Computed values

Q: What does r2SCAN give for NbRuRhAu [Pmmm]?
A: The nearest neighbours (Nb–Ru) is 2.74 Å and the nearest neighbours (Rh–Au) is 2.74 Å.

Task: estimate the r2SCAN result for Co11Nd3B4 [P6/mmm].
Answer: nearest neighbours (Co–B) 2.06 Å, nearest neighbours (Co–Co) 2.45 Å and nearest neighbours (Nd–Co) 2.91 Å

Q: What does r2SCAN+rVV10 give for C10H10BrClN2OS [P-1]?
A: The nearest neighbours (H–N) is 1.03 Å, the nearest neighbours (C–H) is 1.08 Å, the nearest neighbours (C–O) is 1.23 Å, the nearest neighbours (C–N) is 1.33 Å, the nearest neighbours (C–C) is 1.38 Å and the nearest neighbours (C–S) is 1.68 Å.

Q: What does r2SCAN+rVV10 give for C19H15N3O2 [P-1]?
A: The nearest neighbours (C–H) is 1.08 Å, the nearest neighbours (C–O) is 1.32 Å, the nearest neighbours (C–N) is 1.33 Å and the nearest neighbours (C–C) is 1.37 Å.